crystal & symmetry & system & theory & remark & result \\
\hline
SrMnO4 & P21/c & - & r²SCAN+U & may be too low, without LO-TO splitting & largest phonon frequency in the Brillouin zone 956 cm-1 \\
tetragonal HfZrON$_{2}$ & I4mm, #107 & p-type conduction & r²SCAN+SOC & - & Seebeck coefficient at 900 K and a carrier concentration of 1e+18 cm⁻³ 778 μV/K; Seebeck coefficient at 900 K and a carrier concentration of 1e+19 cm⁻³ 580 μV/K; Seebeck coefficient at 900 K and a carrier concentration of 1e+20 cm⁻³ 382 μV/K; Seebeck coefficient at 900 K and a carrier concentration of 1e+21 cm⁻³ 185 μV/K \\
trigonal Cu$_{2}$MgS$_{2}$ & P$\bar{3}$m1, #164 & electrons as charge carriers & r²SCAN+SOC & - & maximum PF/τ at 300 K 1.8 ×10¹⁰ W/(m K² s); maximum PF/τ at 600 K 10 ×10¹⁰ W/(m K² s); maximum PF/τ at 900 K 29 ×10¹⁰ W/(m K² s) \\
olivine Mn$_{2}$GeS$_{4}$ & - & at 600 K & DFT-r2SCAN & - & median MFP of heat-carrying phonons 17 nm; median phonon group velocity (heat-carrying modes) 2.7 km/s; median lifetime of the phonons responsible for heat conduction 5.2 ps \\